First-principles data

am-InGaZnO4, O atom (neighbours Ga at 1.86 Å (which has 4 O), Zn at 1.95 Å (4 O), In at 2.13 Å (6 O); 1.99 Å from the defect) at an O vacancy (charge +2; the missing O was bonded to 2 Ga and 1 Zn; nearest metals Ga at 2.1 Å, Zn at 2.2 Å, Ga at 2.6 Å, Zn at 3.0 Å and In at 3.2 Å)
functional: HSE06 on r2SCAN geometries
remark: such values missed their lab check; a learned potential made the glass
quadrupole coupling C_Q of ¹⁷O: 6.35 MHz
field-gradient asymmetry η: 0.21

gaseous IrO⁺, quintet, cation of: iridium monoxide
functional: ωB97X-D3(BJ)
Ir-O distance: 1.713 Å

polar orthorhombic (Pca21) Hf0.5Zr0.5O2 with S on 6.25% of the anion sites, stress-free, one quasi-random Hf16Zr16O60S4 cell, single domain, axis 1 the long one and 3 along the polarization as counted from fluorite
functional: r2SCAN+rVV10
remark: not checked against measurements
piezoelectric constant d33: -4.8 pm/V
piezoelectric constant d31: -0.4 pm/V
piezoelectric constant d32: -2.6 pm/V
piezoelectric constant d15: -1.0 pm/V
piezoelectric constant d24: 13.4 pm/V
piezoelectric constant d33,f of a clamped film (along c): -5.94 pm/V

α-cristobalite SiO2(101) slab terminated with F at an areal density of 4.9 nm⁻², etch step (*O)3SiF + ClF3(g) → (*O)2SiF2 + *OClF2 (ClF3 breaking the Si-O back bond), in-plane cell area of 1.63 nm²
functional: r2SCAN+rVV10
zero-point correction to the activation barrier (from the adsorbed state): 0.00 eV
zero-point correction to the transition-state energy (relative to the separated reactants): 0.02 eV
zero-point correction to the adsorption energy before reaction: 0.02 eV

NiAl (space group Pm-3m), Pd on Ni's site, rich limits set by the pure elements or spontaneous vacancies, ignoring other compounds
functional: PBEsol on r2SCAN geometries
remark: not checked against measurements
solution energy (Ni-rich, Pd from bulk Pd): -0.22 eV
solution energy (Al-rich, Pd from bulk Pd): -1.34 eV

bare Cu(111) surface, C atom (bonded to 3 H and Si; one of 3 alike) of intact adsorbed SiHMe3, adsorbed at a surface density of 1.14 × 10¹⁴ per cm²
functional: r2SCAN on r2SCAN+rVV10 geometries
remark: the hole is probably overscreened in this small cell
Bader charge of C (with the core hole, counting its charge): -1.41 e
adsorbate's gain of Bader electrons with the core hole (which overstates the charge transfer): 0.35

L12 Al3Sc (space group Pm-3m), Li on Al's site
functional: GGA-PBEsol
remark: not checked against measurements
lowest principal value of the elastic dipole (positive if it expands the crystal): 0.7 eV
middle principal value of the elastic dipole (positive if it expands the crystal): 0.7 eV
highest principal value of the elastic dipole (positive if it expands the crystal): 1.2 eV

ScAu2 (space group No. 139)
functional: r2SCAN + Boltzmann transport with electron-phonon scattering
remark: this method missed its lab check on Hall coefficients for a constant mean free path
ordinary weak-field Hall coefficient at 295 K (negative if electron-like) (field along a): -1.69 ×10⁻¹⁰ m³/C
ordinary weak-field Hall coefficient at 295 K (negative if electron-like) (field along c): 2.88 ×10⁻¹⁰ m³/C
ordinary weak-field Hall coefficient at 295 K (negative if electron-like) (averaged over directions): -0.165 ×10⁻¹⁰ m³/C

HfO2 (space group Pca21), Si on Hf's site, charge -1, spin 1/2, about C1 symmetry, nucleus: O with 1 Si at 1.70 Å and 2 Hf at 2.09 to 2.24 Å, 1.7 Å from the atom with the most spin
functional: r2SCAN on HSE06 geometries
remark: the electron may be partly the host's own; in a test radical the isotropic part was over 25% off the all-electron value
isotropic ¹⁷O hyperfine coupling a: -34.6 MHz
axial ¹⁷O hyperfine coupling b (A∥ = a + 2b): -6.07 MHz

the aqueous oxidation of the Si-H bond of Si(SiH3)(PH2)(OH)-H (a cluster model of silicon with phosphorus) by HO2⁻, 3 further explicit waters, etchant at 1 mol/L, multistep oxidation
functional: LC-ωPBE-D3(BJ)/SMD//B3LYP-D4
remark: this method missed its lab check; the change with temperature is unreliable
log10 of the Eyring rate per bond in s⁻¹ (80 °C, 1 mol/L of etchant): 0.8

the gas-phase dissociative ionization e⁻ + MgI2 → MgI⁺ + I + 2 e⁻
functional: PBE0-D3(BJ)//ωB97X-D3(BJ)
remark: not checked against measurements
thermochemical threshold energy at 0 K: 10.83 eV

aqueous cleavage of the Si-Si bond of Si(OSiH3)2(SiH3)-SiH3 (a cluster model of silicon under its native oxide) by water, direct reaction in pure water with 3 more waters included explicitly, no intermediate adduct
functional: r2SCAN-D4/SMD//B3LYP-D4
remark: this method missed its lab check; the change with temperature is unreliable
log10 of the Eyring rate per bond in s⁻¹ (80 °C, in pure water): -1.3
log10 of the Eyring rate per bond in s⁻¹ (160 °C, in pure water): -0.2

Be and Sn co-doped wurtzite AlN (16.7% and 16.7% of cation sites, respectively), σ = 0, single SQS configuration, Al32Be8Sn8N48
functional: r2SCAN+rVV10
mean Born effective charge of N (perpendicular to c): -2.54 e
mean Born effective charge of N (along c): -2.71 e

OH-terminated amorphous MoO3 (4.1 groups/nm², a model for natively oxidized Mo) relative to OH-terminated amorphous SiO2 (4.1 groups/nm²), initial uptake of Hf(NO3)4 with no inhibitor, p_precursor = 10 Pa
functional: transition-state theory on r2SCAN+rVV10 (no better than guessing on published processes)
remark: this method missed its lab check on sticking probabilities; first steps on ideal surfaces, not a film's selectivity; one patch of a glass that a learned potential made; the slab has a lower form; this approach missed its lab check on selectivity
log10 of the uptake rate on oxidised Mo over that on SiO2 (250 °C): 2.6
log10 of the uptake rate on oxidised Mo over that on SiO2 (350 °C): 2.8

sapphire (aluminium oxide), substitutional vanadium on the aluminum site, q = -1, spin state 2S = 3
functional: GGA-PBEsol
on-site force constant of V (softest direction): 21.3 eV/Å²
on-site force constant of V (intermediate direction): 24.4 eV/Å²
on-site force constant of V (stiffest direction): 24.4 eV/Å²

defect complex of an oxygen vacancy and an added fluorine atom near the a-HfO2/a-InGaZn4O7 heterointerface, d_int = 0.2 Å (in a-HfO2, from interface #1)
functional: r²SCAN
remark: one site in one model; shallow levels aren't counted
stable charge across the gap of amorphous InGaZn4O7: 1 e

Au3Cd (space group No. 221)
functional: PBEsol + Boltzmann transport
remark: the same calculation in r2SCAN missed its lab check
phonon-limited resistivity at 295 K: 5.63 μΩ cm
phonon-limited resistivity at 373 K: 7.14 μΩ cm
phonon-limited resistivity at 673 K: 13.0 μΩ cm

rutile SnO2 (space group P42/mnm), interstitial P, with the pure elements as reservoirs
functional: r2SCAN with HSE06 band edges
remark: a lower state may be missing; an unsure finite-size correction; not checked against measurements
formation energy with Fermi level in mid gap: -2.23 eV
most stable charge with Fermi level in mid gap: 5 e

the aqueous cleavage of the Si-N bond of SiF3-N(SiH3)2 (a cluster model of silicon nitride) by water (helped by HF), 3 further explicit waters, etchant at 1 mol/L, associative path
functional: ωB97M-V/C-PCM//B3LYP-D4
remark: this method missed its lab check
Gibbs energy of the reactant complex relative to the separated reactants (25 °C): 38.6 kJ/mol
Gibbs energy of the first transition state relative to the separated reactants (Si-F forms and H transfer, 25 °C): 40.0 kJ/mol
Gibbs energy of the first intermediate relative to the separated reactants (adduct, 25 °C): 6.7 kJ/mol
Gibbs energy of the second transition state relative to the separated reactants (H transfer, 25 °C): 32.0 kJ/mol
Gibbs energy of the second intermediate relative to the separated reactants (adduct, 25 °C): 13.5 kJ/mol
Gibbs energy of the third transition state relative to the separated reactants (Si-O forms, 25 °C): 19.0 kJ/mol

thermal ALD of Ru on Ru(10-15) using (ethylbenzene)(1,3-cyclohexadiene)Ru(0) followed by H2, doses: 10 Pa for 2 s then 100 Pa for 10 s, with 5 s purges, PhEt: ethylbenzene, chd: 1,3-cyclohexadiene
functional: a mean-field microkinetic model on rev-vdW-DF2 (worse than guessing on published processes)
remark: this model missed its lab check; every site acts as a step edge in the model; the precursor already loosens a ligand as it lands; the model has no sink for the precursor's carbon, so any that stays limits growth; by-products leave only because the model's crowding weakens their binding; unlimited, CVD-like growth from an endless supply of gas, with solid C favoured
net Ru growth per cycle (100 °C): 0.20 atoms/nm²
net Ru growth per cycle (300 °C): 360 atoms/nm²
net Ru growth per cycle (400 °C): 290 atoms/nm²

Pt2Si (diplatinum silicide) (space group No. 139), random substitution of platinum by silicon, 9% of Pt sites, equivalent to 6.1 per 100 total lattice sites, no thermal vibrations, isotropic average
functional: r2SCAN + Kubo-Greenwood on PBEsol geometries
remark: not checked against measurements; over 15% unsure, as the sampled cells differ; spin-orbit coupling, which is left out, would probably raise it; even the perfect host changes shape in PBEsol, so it may not keep this structure; many defects may have changed form on relaxing; a cell changed shape, which a film might not allow
residual resistivity: 70.3 μΩ cm
residual resistivity per defect concentration: 12 μΩ cm per % of sites

a-In–Ga–Zn–O with cation ratio In:Ga:Zn = 1:1:4, O atom (bonded to 1 In and 3 Zn at 2.00 to 2.19 Å), defect-free, melt-quenched sample 2
functional: r2SCAN with semicore states
remark: such values missed their lab check; a learned potential made the glass
quadrupole coupling C_Q of ¹⁷O: 2.13 MHz

a-In–Ga–Zn–O with cation ratio In:Ga:Zn = 2:2:1, O atom (bonded to 1 In, 2 Ga and 1 Zn at 1.82 to 2.31 Å), defect-free, melt-quenched sample 6
functional: HSE06 on r2SCAN geometries
remark: such values missed their lab check; a learned potential made the glass; the sign means little, as η is near 1
quadrupole coupling C_Q of ¹⁷O: 2.53 MHz

substitutional H at the O site in an amorphous HfO2 stack between TiN(001) electrodes with 5.2 extra O/nm², in the a-HfO2 dielectric, 9.5 Å from the terminating plane of the electrode at interface 1, first shell of 4 Hf, density per area 8.6×10¹³ cm⁻²
functional: LAK
remark: one site in one model
charge state at the electrode's Fermi level: 1 e
number of Bader electrons that the electrode gains from the defect: 0.36
Bader charge of the H atom: -0.68 e

otherwise H-terminated Si(001)-2×1, band of the rock of SiH3 bonded to Ge (4 modes per cell) at the reacting site after the step Si2H6(g) → SiH3* + SiH3* (at the two atoms of one dimer (bare Ge and bare Ge)), simulation cell of 2.4 nm²
functional: r2SCAN+rVV10
remark: not checked against measurements; this method's intensities are noisy on Si and Ge, and weak ones by twofold or more; the product may have lower forms
infrared intensity (per cell, field normal to the surface): 0.6 km/mol

CH3C(O)O(ads) → CH2C(O)O(ads) + H(ads) on the Mo(321) surface
functional: harmonic transition-state theory on RPBE//rev-vdW-DF2
log10 of the forward rate constant in s⁻¹ (200 °C): -2.8
log10 of the forward rate constant in s⁻¹ (300 °C): -0.3
log10 of the forward rate constant in s⁻¹ (400 °C): 1.4
log10 of the backward rate constant in s⁻¹ (300 °C, per site at unit coverages): 2.4

adsorbate-free GaN(10-10), reaction MoO2Cl2 → MoO2Cl* + Cl* (dissociative adsorption), surface supercell of 0.99 nm²
functional: rev-vdW-DF2//r2SCAN+rVV10
remark: not checked against measurements
reaction energy (from the separated reactants to the product): -3.06 eV

*CHCHCHCHCCHC + *O → *CCHCHCHCCHC + *OH on Rh(111)
functional: optB88-vdW//rev-vdW-DF2
remark: not checked against measurements
reaction energy (each species adsorbed separately): 0.15 eV

gaseous CHCl3⁻, doublet, in loosely held pieces, anion of: trichloromethane
functional: ωB97X-D3(BJ)
C-H distance: 1.102 Å
shortest C-Cl distance: 1.709 Å

NiCuSb2 (space group No. 164)
functional: PBEsol + Boltzmann transport
remark: the same calculation in r2SCAN missed its lab check
electron mean free path at 295 K, as ρλ over the phonon-limited resistivity (along a): 13.3 nm
electron mean free path at 295 K, as ρλ over the phonon-limited resistivity (along c): 11.7 nm
current-weighted electron mean free path at 295 K (along a): 14.1 nm
current-weighted electron mean free path at 295 K (along c): 13.0 nm

the reaction CH2C* → CHC* + H* on Si/Ti-terminated C54-TiSi2(131) (axes a < b < c)
functional: rev-vdW-DF2
remark: not checked against measurements
reaction energy (each species adsorbed separately): 0.49 eV

a free-standing (11-20) film of 10 cation layers cut from wurtzite (P63mc) AlN, in-plane lattice relaxed, with areas as cut, bare
functional: one-shot HSE06 on r2SCAN+rVV10 orbitals and geometries
remark: not checked against measurements; the k-mesh can miss a band edge
ionisation energy (mean of both faces): 6.68 eV
electron affinity (mean of both faces): 2.25 eV
calculated band gap (counting any surface states): 4.43 eV